Simulation summary

Lu$_{2}$ScMg$_{9}$ [P$\bar{3}$m1, #164] by RPBE (remark: without LO-TO splitting) -> top zone-centre optical mode 243 cm⁻¹
La$_{2}$CdSnO$_{6}$ [P2$_{1}$/c, #14] by DFT-PBEsol -> theoretical minimum direct band gap 1.325 eV
ordered Zr$_{0.5}$Ti$_{0.5}$Si [Pmn2$_{1}$, #31] by TPSS (remark: doubtful: it includes the strain energy of another functional's geometry) -> formation energy from the elements -0.9 eV/atom
MnCo$_{7}$ [Cmm2, #35], +3% uniaxial strain along [100] by DFT-PBE -> distance from Mn to its farthest first-shell neighbor 2.565 Å, average transverse strain -1.156 %
Bi2O2Se [I4/mmm] by MACE-MPA-0 (machine-learned potential) -> lowest q = 0 optical phonon frequency ν$_{opt}$ (minus sign if imaginary) 26.74 cm⁻¹
InBN$_{2}$ [P3m1, #156] by PET-MAD-S 1.6 (machine-learned potential) -> lowest q = 0 optical phonon frequency ν$_{opt}$ (minus sign if imaginary) 185.2 cm⁻¹
Pt$_{2}$ZnAg [P4/mmm, #123], -1% biaxial strain in the (001) plane by DFT-PBEsol (remark: without LO-TO splitting) -> top zone-centre optical mode 211 cm⁻¹
Si$_{2}$CGe [Pmn2$_{1}$, #31] by DFT-PBEsol -> V/N 15 Å³/atom
Ag$_{3}$Cu$_{3}$In$_{2}$ [Pmm2, #25] by DFT-PBEsol -> DOS within ~0.2 eV of E$_{F}$ 0.338 states/eV per atom
Mg$_{2}$PbSe$_{2}$S [Cmc2$_{1}$, #36] by HSE06@PBE -> theoretical energy band gap 2.8 eV
InBGe [P6$_{3}$/mmc, #194] by DFT-PBEsol (remark: doubtful) -> DOS within ~0.2 eV of E$_{F}$ 0.194 states/eV per atom
wurtzite CdS [P63mc], +0.75% biaxial strain in the (0001) plane by DFT-PBE -> lowest q = 0 optical phonon frequency ν$_{opt}$ (minus sign if imaginary) 43.74 cm⁻¹
La$_{2}$TiFeO$_{6}$ [P4/mmm, #123] by DFT (LDA) -> calculated density 7.155 g cm⁻³, ⟨d$_{NN}$⟩ 2.036 Å, a-axis length 3.834 Å, lattice parameter c 7.538 Å, mean Fe-site bond distance (CN = 6) 1.900 Å
GaB$_{2}$As$_{3}$ [Imm2, #44], +0.5% biaxial strain in the (001) plane by DFT-PBE -> hole eff. mass (directional harmonic avg.) 0.199 mₑ, E$_{strain}$ 0.542 meV/atom, average of the two in-plane principal stresses (tension taken as positive) 1.028 GPa
Ba$_{2}$CoSe$_{2}$O$_{6}$Cl$_{2}$ [Pnnm, #58], -0.5% uniaxial strain along [010] by DFT-PBEsol -> largest atomic spin magnetic moment 2.541 Bohr magnetons, E$_{strain}$ 0.064 meV/atom, stress along the uniaxial loading direction (positive for tension) -0.157 GPa
YBaCuFeO$_{5}$ [P4mm, #99], -1.2% biaxial strain in the (001) plane by CHGNet 0.3.0 (machine-learned potential) -> E$_{strain}$ 3.055 meV/atom, average of the two in-plane principal stresses (tension taken as positive) -2.995 GPa
SnSSe [Cm, #8], +1% uniaxial strain along [010] by HSE06@PBE -> theoretical minimum direct band gap 1.390 eV
TiGe$_{2}$S$_{2}$O$_{4}$ [P1, #1] by SevenNet-l3i5 (machine-learned potential) -> V/N 19 Å³/atom
ordered TiSi$_{0.5}$Ge$_{0.5}$ [C2/m, #12] by PET-MAD-S 1.6 (machine-learned potential) (remark: without LO-TO splitting) -> top zone-centre optical mode 365 cm⁻¹
Pt8GeSi7 [Pm] by SevenNet-0 (machine-learned potential) -> V/N 16 Å³/atom
InSn [Pm$\bar{3}$m, #221] by SevenNet-0 (machine-learned potential) -> energy difference ΔE with respect to the C222 phase -0.17 meV/atom
MgCu2VO4 [P-6m2], -1% biaxial strain in the (0001) plane by DFT-PBE -> E$_{strain}$ 2.083 meV/atom
ordered Ba$_{0.8}$Sr$_{0.2}$ZrO$_{3}$ [Cmmm, #65], +2.25% biaxial strain in the (001) plane, other dimensions held by rigid-ion Morse (force field) -> E$_{strain}$ 19.53 meV/atom, average of the two in-plane principal stresses (tension taken as positive) 8.812 GPa
ordered NiHf$_{0.5}$Ti$_{0.5}$O$_{3}$ [R3, #146] by DFT-PBE -> magnetic moment per atom 0.4 μ_B/atom